Calculated properties

| Compound | System | Method | Remark | Result |
|---|---|---|---|---|
| suspended 12-cation-layer-thick TiO2 membrane cut parallel to the (110) plane of anatase (I41/amd) | H2O adsorbed on both faces, 3 per 25 Å² on each | r2SCAN+rVV10 | not checked against measurements; some molecules are loosely bound and turn easily; sensitive to the arrangement of H | avg. O bond length (O CN = 2, higher-E_vac side) 1.86 Å; mean net atomic charge from Bader analysis for oxygen bonded to 2 cations at the surface with the higher vacuum energy level -1.11 e; average bond length d of OH with 1 cation neighbor on the higher-vacuum-level side 1.89 Å; atoms-in-molecules (AIM) charge averaged over OH species bonded to 1 cation on the face with the higher-lying vacuum level -0.60 e; average cation–OH bond length for OH coordinated to 2 cations on the higher-vacuum-level face 2.06 Å; mean q_Bader of OH bound to 2 cations (face with higher E_vac) -0.64 e |
| clean monoclinic HfO2(-111) substrate after NbCl5 adsorption | intact molecule, surface coverage 0.76 nm^-2 | HSE06-D3//r2SCAN+rVV10 | not checked against measurements; at best metastable, as a reacted form is lower in r2SCAN+rVV10 | adsorption energy, defined as E(adsorbate/surface) − E(surface) − E(free adsorbate) -3.70 eV |